DFT results

- TiCl4 on an otherwise clean Ta(110) surface, coverage 0.81 × 10¹⁴ cm⁻², molecular state: r²SCAN+rVV10 minimum Ti-Ta distance between adsorbate Ti and surface Ta 2.63 Å, minimum Cl-Ta distance between adsorbate Cl and surface Ta 2.65 Å, largest Ti-Cl bond length change, adsorbed minus free molecule 0.301 Å
- TiCl4 on bare θ-TaN(0001) with an Ta outermost layer, coverage 1.12 × 10¹⁴ cm⁻², molecular state: rev-vdW-DF2 (remark: partly dissociated, with a bond stretched by over 18%; the surface is metastable, as it has a lower form; at best metastable, as a reacted form is lower in r2SCAN+rVV10) minimum Ti-Ta distance between adsorbate Ti and surface Ta 2.65 Å